First-principles data

When BaSrTi2O6 in I4mm is calculated with LDA+U, the CBM effective mass is 0.66 m₀.
We ran revPBE on a free-standing 2D crystal of Cl5IPb3 and found that its CBM effective mass is 0.42 m₀.
When a free-standing 2D crystal of SSeW (uniaxial ε = +2.25% along the shortest lattice translation) is calculated with LAK, the CBM effective mass is 0.31 m₀.
When a free-standing 2D crystal of Cl3Ga4N3 (uniaxial ε = +2% along the shortest lattice translation) is calculated with LDA, the CBM effective mass is 0.35 m₀.